## BaMg₂S₃ (Immm, #71)
DFT (r2SCAN) results
ΔHf: -1.92 eV/atom

## In₅GaSb₆ (C2, #5)
r2SCAN+D4 results
ΔHf: -0.22 eV/atom

## Nb₂CN (Imm2, #44)
DFT (r2SCAN) results
ΔHf: -0.85 eV/atom

## nickel(II) telluride (NiTe) (I4/m, #87)
DFT (r2SCAN) results
ΔHf: -0.18 eV/atom
measured: NiTe (P63/mmc): formation enthalpy -38 kJ/mol (298 K)

## PtCuGa₄ (P4/mmm, #123)
BEEF-vdW results
remark: doubtful: it includes the strain energy of another functional's geometry
ΔHf: -0.27 eV/atom

## LaB₄C₄ (P6̄m2, #187)
DFT (r2SCAN) results
ΔHf: -0.21 eV/atom

## Zr₃TaC₂N₂ (R3̄m, #166)
hybrid DFT (HSE06) results
remark: doubtful: it includes the strain energy of another functional's geometry
ΔHf: -1.41 eV/atom

## Zr₄AsSeS₄ (Cm, #8)
hybrid DFT (HSE06) results
remark: doubtful: it includes the strain energy of another functional's geometry
ΔHf: -1.61 eV/atom

## Pt₂AgZn₂ (P4/mbm, #127)
r2SCAN+SOC results
remark: doubtful: it includes the strain energy of another functional's geometry
ΔHf: -0.39 eV/atom

## LiMgSc8Ag2Zn4 (P2/m)
DFT (r2SCAN) results
ΔHf: -0.27 eV/atom

## FePt2Ni (I-4m2)
hybrid DFT (HSE06) results
remark: doubtful: it includes the strain energy of another functional's geometry
ΔHf: -0.41 eV/atom

## Ca₂Fe₂Ge₂N (C2/m, #12)
hybrid DFT (HSE06) results
remark: doubtful: it includes the strain energy of another functional's geometry
ΔHf: -0.10 eV/atom